Calculated properties

Calculations on a neutral vacant Ga site (site 4 of 5) in Ga₅In₂Sb₇ in R3m (relative to the pure elements, supercell of 42 atoms) with SOGGA11 (remark: doubtful: it includes the strain energy of another functional's geometry) yield a formation energy E_f of 1.81 eV.

With PBEsol, we obtain for a neutral Cl vacancy (site 2 of 2) in K2TlCl3 in Immm (30-atom cell, from the pure elements) a formation energy E_f of 3.83 eV.

With MACE-MPA-0 (machine-learned potential), we obtain for a neutral vacant Y site in Zn₃ZrY₂ in P3̄m1 (relative to the pure elements, supercell of 36 atoms) a formation energy E_f of 1.60 eV.

Calculations on a neutral vacant Mg site in MgBa₂P₂ in Ibam (relative to the pure elements, supercell of 30 atoms) with HSE06 (remark: doubtful: it includes the strain energy of another functional's geometry) yield a formation energy E_f of 3.42 eV.

With PBEsol, we obtain for a neutral vacant In site in In₂Ni₆C in Fm3̄m (relative to the pure elements, supercell of 36 atoms) a formation energy E_f of 2.15 eV.

Calculations on a neutral vacant O site (site 1 of 2) in ordered Mg₀.₅Zn₀.₅O in Pmc2₁ (relative to the pure elements, supercell of 32 atoms) with SevenNet-0 (machine-learned potential) yield a formation energy E_f of 5.46 eV.

With GAM, we obtain for a neutral Rh-on-Pt antisite (site 5 of 5) in WRhPt14 in P4/mmm (32-atom cell, from the pure elements) (remark: doubtful: it includes the strain energy of another functional's geometry) a formation energy E_f of -0.05 eV.

With PBEsol, we obtain for a neutral vacant Y site (next to 4 S and 2 Te) in Y₃Te₂S₂ in P1̄ (relative to the pure elements, supercell of 35 atoms) (remark: doubtful: it relaxed to a cell whose proportions differ from the given one's by over 8%) a formation energy E_f of 3.04 eV.

With r2SCAN, we obtain for a neutral Bi vacancy (site 3 of 3) in Ge4Bi3InTe10 in Pm (36-atom cell, from the pure elements) (remark: doubtful: it includes the strain energy of another functional's geometry) a formation energy E_f of 0.58 eV.

With HSE06, we obtain for a neutral vacant Ga site (site 1 of 2) in ordered In₀.₅Ga₀.₅Sb in C222 (relative to the pure elements, supercell of 36 atoms) (remark: doubtful: it includes the strain energy of another functional's geometry) a formation energy E_f of 0.60 eV.

With optPBE-vdW, we obtain for a neutral vacant Ba site (site 3 of 3) in NbTaMgBa₃O₉ in P3m1 (relative to the pure elements, supercell of 30 atoms) (remark: doubtful: it includes the strain energy of another functional's geometry) a formation energy E_f of 9.04 eV.

Calculations on a neutral native Sn interstitial in Sn₃Mg₄ in Immm (35-atom cell, Mg-rich growth conditions) with TM (remark: doubtful: it includes the strain energy of another functional's geometry) yield a formation energy E_f of 1.66 eV.

With SCAN+rVV10, we obtain for a neutral Rh antisite on the Au site in Au₄RhMg₂ in I4/mmm (relative to the pure elements, supercell of 28 atoms) (remark: doubtful: it includes the strain energy of another functional's geometry) a formation energy E_f of 1.13 eV.

Calculations on a neutral vacant C site in VTi₂CN₂ in I4/mmm (relative to the pure elements, supercell of 30 atoms) with r2SCAN yield a formation energy E_f of 0.34 eV.

Calculations on a neutral vacant Ru site in Ga₂RuCa in R3̄m (relative to the pure elements, supercell of 32 atoms) with HSE06 (remark: doubtful: it includes the strain energy of another functional's geometry) yield a formation energy E_f of 0.79 eV.

With HSE06, we obtain for a neutral Ge antisite on the Ni site (next to 2 Ni, 2 Pd and 6 Si) in Ni₇PdGe₂Si₆ in Pm (relative to the pure elements, supercell of 32 atoms) (remark: doubtful: it includes the strain energy of another functional's geometry) a formation energy E_f of 3.18 eV.

With PBEsol+D3(BJ), we obtain for the neutral H interstitial in ordered AlP₀.₄Sb₀.₆ in Imm2 (relative to the pure elements, supercell of 30 atoms) (remark: doubtful: it includes the strain energy of another functional's geometry) a formation energy E_f of 0.95 eV.

Calculations on a neutral B interstitial in HfPt9Zn2 in P4/mmm (24-atom cell, from the pure elements) with HSE06 (remark: doubtful: it includes the strain energy of another functional's geometry) yield a formation energy E_f of -0.64 eV.

With LDA, we obtain for a neutral Bi vacancy in Li4SrBi2 in R-3m (49-atom cell, from the pure elements) (remark: doubtful: it includes the strain energy of another functional's geometry) a formation energy E_f of 3.17 eV.

Calculations on a neutral Sc vacancy in ScCu4P2 in P42/mnm (28-atom cell, from the pure elements) with r2SCAN yield a formation energy E_f of 3.17 eV.

Calculations on a neutral vacant Ge site in ordered Ge₀.₂Si₀.₈ in I4₁/a (40-atom cell, Si-rich growth conditions) with r2SCAN+SOC (remark: doubtful: the cells may differ in a second way, such as a distortion that only some of them made, so their differences needn't come from the stated change) yield a formation energy E_f of 4.32 eV.

With HSE06, we obtain for a neutral Tl antisite on the Na site (site 2 of 2) in BiTlNa₂I₆ in R3 (relative to the pure elements, supercell of 30 atoms) (remark: doubtful: it includes the strain energy of another functional's geometry) a formation energy E_f of 1.36 eV.

Calculations on a neutral vacant Cu site in Cu₃Pt₉B₅ in P6̄2m (relative to the pure elements, supercell of 34 atoms) with r2SCAN+SOC (remark: doubtful: it includes the strain energy of another functional's geometry) yield a formation energy E_f of 0.45 eV.

With optB86b-vdW, we obtain for a neutral vacant Pt site in PtRh₂Nb in P4/mmm (relative to the pure elements, supercell of 32 atoms) (remark: doubtful: it includes the strain energy of another functional's geometry) a formation energy E_f of 2.95 eV.

Calculations on a neutral vacant Zn site (14-fold site) in Zn₃Cu₂Ta in P4/mmm (relative to the pure elements, supercell of 24 atoms) with PBEsol yield a formation energy E_f of 1.52 eV.

Calculations on a neutral Se vacancy in ThSiSe in I4/mmm (30-atom cell, from the pure elements) with PBEsol yield a formation energy E_f of 3.88 eV.

With HSE06, we obtain for a neutral Au antisite on the K site in AuKRbP in Ama2 (relative to the pure elements, supercell of 32 atoms) (remark: doubtful: it includes the strain energy of another functional's geometry) a formation energy E_f of 0.59 eV.

Calculations on a neutral vacant Si site in SnY₅Si₂ in I4/mcm (relative to the pure elements, supercell of 32 atoms) with PBEsol (remark: doubtful: it relaxed to a cell whose proportions differ from the given one's by over 8%) yield a formation energy E_f of 2.88 eV.

With MACE-MPA-0 (machine-learned potential), we obtain for a neutral Ti vacancy in CaIn2TiO6 in R3 (40-atom cell, from the pure elements) a formation energy E_f of 14.08 eV.

With LAK, we obtain for a neutral vacant B site (next to 4 P) in AlB₃P₃As in Pm (relative to the pure elements, supercell of 32 atoms) (remark: doubtful: it includes the strain energy of another functional's geometry) a formation energy E_f of 3.13 eV.

With PBEsol, we obtain for a neutral vacant Ti site (site 1 of 2) in MoNbTi₆C₄ in R3m (relative to the pure elements, supercell of 24 atoms) a formation energy E_f of 4.39 eV.

Calculations on a neutral vacant O site (site 3 of 8) in ordered Hf₀.₂₅Ti₀.₇₅O₂ in Cm (relative to the pure elements, supercell of 36 atoms) with MACE-MPA-0 (machine-learned potential) yield a formation energy E_f of 4.88 eV.